Simulation summary

When N2O adsorbed on amorphous SiO2 with 4.1 OH per nm² (coverage 0.69 per nm², intact) is calculated with HSE06-D3//r2SCAN+rVV10 (remark: the same calculation in r2SCAN+rVV10 missed its lab check; one small patch, and a learned potential made the glass; the surface is metastable, as it has a lower form), the E_ad (negative values indicate attraction to the surface) is -0.38 eV.